Calculated properties

Crystal	Case	Method	Remark	Ge 2p core-level binding energy shift from the defect-free crystal [eV]
diamond-cubic germanium	N–vacancy pair, at the measured lattice, charge -3, atom: Ge with 5 Ge at 2.49 to 3.21 Å, 2.0 Å from the defect	PBEsol ΔSCF on r2SCAN geometries	such values missed their lab check; one k-point can split like atoms by about 0.3 eV	-1.13